DFT results

Compound & System & Functional & Remark & Average polar displacement of Ta along a [Å] & Average Ta polar off-centering along b [Å] & Average c-axis polar displacement of tantalum atoms [Å] \\
\hline
Nb-alloyed KTaO3 perovskite with 1 Nb on the Ta sublattice per 8 formula units & R3m, stress-free, axes a_pc ≤ b_pc ≤ c_pc & DFT-PBEsol & not checked against measurements; functionals disagree on whether it's polar; includes local shifts around the defects & 0.017 & 0.017 & 0.017 \\
perovskite-structured NaTaO3 & (110) film at +2% biaxial strain, space group Pna21, pseudocubic axes a ≤ b & DFT-PBEsol & not checked against measurements; functionals disagree on how polar it is & 0.000 & 0.000 & 0.069 \\